First-principles data

crystal & symmetry & case & theory & remark & result \\
\hline
TlCuMnSe$_{2}$ & I-4m2 & Al-on-Mn substitution (AlMn), 1 in every 5 substituted & r²SCAN+rVV10 & not the ground state & total spin moment per cell 19.01 Bohr magnetons; maximum site-projected spin moment 4.238 Bohr magnetons \\
Y$_{2}$Fe$_{3}$Al & R-3m & neutral missing Y atom (VY), 24-atom simulation cell & HSE06 & doubtful & total spin moment per cell 27.38 Bohr magnetons \\
Li$_{8}$PtO$_{6}$ & R-3 & N-on-O substitution (NO), dopant: N, 16.7% & r²SCAN+rVV10 & - & total spin moment per cell 1 Bohr magnetons; maximum site-projected spin moment 0.608 Bohr magnetons \\
CaCuF$_{5}$ & C2/c & O-on-F substitution (OF) (site 1 of 3), dopant: O, 10% & LDA & not the ground state; doubtful & total spin moment per cell 0.000 Bohr magnetons; maximum site-projected spin moment 0.000 Bohr magnetons \\
NiWO$_{4}$ & P2/c & Sb-on-W substitution (SbW), dopant: Sb, 25% & PBEsol & not the ground state & total spin moment per cell 7 Bohr magnetons; maximum site-projected spin moment 1.493 Bohr magnetons \\
Zr2VTe6 & - & neutral Te vacancy (next to 2 V and 1 Zr) in a sheet, 27-atom cell & r²SCAN & doubtful & total spin moment per cell 6.145 Bohr magnetons \\
Li$_{3}$CuCl$_{4}$ & R3m & Te-on-Cl substitution (TeCl) (site 4 of 4), 1 in every 16 substituted & PBEsol & doubtful: the moment doesn't fit the electron count, so bands are partly filled on this k-mesh & total spin moment per cell 0.778 Bohr magnetons; maximum site-projected spin moment 0.190 Bohr magnetons \\
Ca$_{2}$SiS$_{4}$ & Fddd & Ag-on-Ca substitution (AgCa), 1 in every 8 substituted & r²SCAN+D3(BJ)-ATM & - & total spin moment per cell 1 Bohr magnetons; maximum site-projected spin moment 0.235 Bohr magnetons \\
RbCN5O2 & P1 & Ba substituting for Rb, 1 in 4 & PBEsol & doubtful: it relaxed to a cell whose proportions differ from the given one's by over 8% & total spin moment per cell 1 Bohr magnetons; maximum site-projected spin moment 0.127 Bohr magnetons \\
Na$_{2}$CdSnTe$_{4}$ & I-4 & Bi-on-Sn substitution (BiSn), 1 in every 4 substituted & PBEsol & doubtful: the moment doesn't fit the electron count, so bands are partly filled on this k-mesh & total spin moment per cell 0.831 Bohr magnetons; maximum site-projected spin moment 0.085 Bohr magnetons \\
SrVSi2O7 & Cmcm & N substituting for O (site 4 of 4), 1 in 28 & vdW-DF2 & - & total spin moment per cell 3.001 Bohr magnetons; maximum site-projected spin moment 0.955 Bohr magnetons \\
In3Ga4P6As & Cm & neutral In vacancy (site 3 of 3), 28-atom cell & r²SCAN & doubtful: the moment doesn't fit the electron count, so bands are partly filled on this k-mesh & total spin moment per cell 1.881 Bohr magnetons; maximum site-projected spin moment 0.435 Bohr magnetons \\
HgZn$_{5}$S$_{3}$Te$_{3}$ & P3m1 & Al-on-Zn substitution (AlZn) (site 1 of 5), 1 in every 15 substituted & PBEsol & doubtful & total spin moment per cell 0.334 Bohr magnetons; maximum site-projected spin moment 0.031 Bohr magnetons \\
BaCrS2 & P4/nmm & La substituting for Ba, 1 in 8 & PBEsol & doubtful & total spin moment per cell 0.372 Bohr magnetons; maximum site-projected spin moment 3.199 Bohr magnetons \\
MnPt$_{3}$O$_{8}$ & - & Cr-on-Pt substitution (CrPt) in a sheet, 1 in every 9 substituted & r²SCAN & - & total spin moment per cell 11 Bohr magnetons; maximum site-projected spin moment 2.780 Bohr magnetons \\
MgCdSSe & P3m1 & Ag-on-Mg substitution (AgMg) (next to 4 Se), 1 in every 8 substituted & r²SCAN+D4 & doubtful: the moment doesn't fit the electron count, so bands are partly filled on this k-mesh & total spin moment per cell 0.778 Bohr magnetons; maximum site-projected spin moment 0.143 Bohr magnetons \\
C3 N6 Y2 & C2/m, no. 12 & substitutional Mn on the Y site, 1/6 substitution & AM05 & - & total spin moment per cell 4 Bohr magnetons; maximum site-projected spin moment 3.755 Bohr magnetons \\
Ti$_{3}$GeO$_{8}$ & P-4m2 & Nb-on-Ti substitution (NbTi) (site 1 of 2), 1 in every 12 substituted & r²SCAN & doubtful: the moment doesn't fit the electron count, so bands are partly filled on this k-mesh & total spin moment per cell 0.555 Bohr magnetons; maximum site-projected spin moment 0.060 Bohr magnetons \\
Ag$_{2}$Cu$_{2}$O$_{3}$ & Fddd & As-on-O substitution (AsO) (next to 4 Cu), 1 in every 12 substituted & HSE06 & - & total spin moment per cell 3 Bohr magnetons; maximum site-projected spin moment 0.672 Bohr magnetons \\
Cd$_{2}$HfSnO$_{6}$ & R3 & Bi-on-Sn substitution (BiSn), 1 in every 4 substituted & PBEsol & doubtful & total spin moment per cell 0.407 Bohr magnetons; maximum site-projected spin moment 0.061 Bohr magnetons \\
Ba$_{3}$Cr$_{2}$S$_{6}$ & R-3c & neutral Ba interstitial (Ba$_\text{i}$), 44-atom simulation cell & r²SCAN & not the ground state & total spin moment per cell 26 Bohr magnetons; maximum site-projected spin moment 3.474 Bohr magnetons \\
θ-Al2O3 & C2/m & Ge substituting for Al (4-fold site), 1 in 24 & PBEsol & - & total spin moment per cell 1 Bohr magnetons; maximum site-projected spin moment 0.157 Bohr magnetons \\
C40 CrSi2 & P6222 & Y substituting for Cr, 11.1% Y & TASK & doubtful & total spin moment per cell 1.039 Bohr magnetons; maximum site-projected spin moment 0.648 Bohr magnetons \\
Cs$_{5}$AgO$_{2}$Te & P4/mmm & neutral missing Ag atom (VAg), 36-atom simulation cell & PBEsol & - & total spin moment per cell 1 Bohr magnetons; maximum site-projected spin moment 0.263 Bohr magnetons \\